- MgS–Zn0.375Cd0.625S heterointerface (substrate: GaAs(110)): HSE06 + spin-orbit coupling conduction band offset (Zn0.375Cd0.625S relative to MgS) -1.12 eV, valence band offset (MgS relative to Zn0.375Cd0.625S) -0.968 eV, calculated bandgap of MgS 4.53 eV, calculated bandgap of Zn0.375Cd0.625S 2.44 eV